Crystal	Space group	Case	Functional	Remark	Total spin magnetic moment of the cell [μB]	Largest local spin magnetic moment μ$_{spin}$ [μB]
cubic ordered Mg$_{0.75}$Hg$_{0.25}$Te	P-43m, cubic	gallium dopant on a mercury site (Ga$_\text{Hg}$), 1 in 4	Hartree-Fock	-	1	0.282
stannite Cu$_{2}$GeTe$_{4}$Zn	-	manganese dopant on a germanium site (Mn$_\text{Ge}$), 1 in 4	mBEEF	doubtful: the moment doesn't fit the electron count, so bands are partly filled on this k-mesh	3.873	4.226
monoclinic Ac$_{2}$MnO$_{6}$Zn	C2/m, monoclinic	neutral manganese-on-actinium antisite (Mn$_\text{Ac}$), 30-atom cell	r²SCAN+rVV10	-	13	3.472
ZrMo2O8	P-3m1	Cu substituting for Mo, 25% Cu	r²SCAN+D3(BJ)	-	5.001	1.200
cuprite (Cu$_{2}$O)	-	molybdenum dopant on a copper site (Mo$_\text{Cu}$), 1 in 32	GGA-PBEsol	-	4.926	2.089
orthorhombic AuBr$_{3}$Cs$_{4}$	Cmmm, orthorhombic	neutral vacant gold site (Va$_\text{Au}$), 32-atom cell	GGA-PBEsol	-	1	0.021
hexagonal Al$_{2}$O$_{4}$Sr	P6$_{3}$, hexagonal	nitrogen dopant on an oxygen site (N$_\text{O}$) (site 2 of 4), 1 in 24	vdW-DF-cx	-	1	0.839
zinc-blende BePo	F-43m, cubic	neutral polonium self-interstitial (Po$_\text{i}$), 32-atom cell	SCAN+rVV10	doubtful: the moment doesn't fit the electron count, so bands are partly filled on this k-mesh	1.093	0.138
In4GaP2As3	P1	neutral P vacancy (next to 1 Ga and 3 In), 30-atom cell	r²SCAN+D4	doubtful	0.500	0.060
monoclinic As$_{2}$GaIn$_{3}$N$_{2}$	Cm, monoclinic	neutral vacant indium site (Va$_\text{In}$) (next to 1 N), 48-atom cell	HSE	doubtful	0.250	0.112
tetragonal ordered AlP$_{0.2}$Sb$_{0.8}$	I-4, tetragonal	neutral vacant phosphorus site (Va$_\text{P}$), 40-atom cell	GGA-PBEsol	-	1	0.074
X1-Lu$_{2}$O$_{5}$Si	-	tungsten dopant on a lutetium site (W$_\text{Lu}$) (site 2 of 2), 1 in 8	mBEEF	-	3	2.272